formula; symmetry; method; calculated band gap [eV]
rhombohedral Sc2Te3; R-3c, no. 167; hybrid DFT (HSE06); 1.05